Computed values

Task: estimate the DFT-PBEsol result for L12 FePd₃ in Pm3̄m.
Answer: N(E) within ~0.4 eV of E_F 1.018 states/eV per atom, spin polarization near the Fermi level -51.17 % and maximum local spin moment 3.330 Bohr magnetons
In experiments on FePd3 (Pm-3m), the ordered moment is 2.73 μB (Cu3Au type, for Fe, 300 K, neutron diffraction and magnetization).